When NH₃ adsorption on TiN(111) carrying a complete O overlayer in the positions of the next N plane (molecular adsorption, coverage 1.08 nm⁻²) is calculated with rev-vdW-DF2 (remark: not checked against measurements; an idealized termination), the ΔE_ads (negative means binding) is -0.61 eV. We ran rev-vdW-DF2//r²SCAN+rVV10 on TiCl₄(ads) on bare monoclinic-phase HfO₂(1̄11) (molecular adsorption, coverage 0.76 nm⁻²) (remark: not checked against measurements) and found that its ΔE_ads (negative means binding) is -2.56 eV. When N₂H₄ on NH/Rh(211) at a precoverage of 9.4 NH/nm² (slab cell with a surface area of 1.07 nm²) is calculated with RPBE//rev-vdW-DF2 (remark: the same calculation in rev-vdW-DF2 missed its lab check on clean surfaces), the binding energy to the surface (negative if bound) is -0.04 eV and the ΔE_ads relative to the clean surface (positive = weaker adsorption) is 0.90 eV. We ran HSE06-D3//r²SCAN+rVV10 on ZrCl₄ adsorbed on α-cristobalite SiO₂(101) with 2.4 –OSi(CH3)3 and 2.4 –OH per nm² (molecular adsorption, coverage 0.61 nm⁻²) (remark: not checked against measurements; distant slab atoms move, so it may depend on the cell's size; one of several forms of this termination) and found that its ΔE_ads (negative means binding) is -1.11 eV.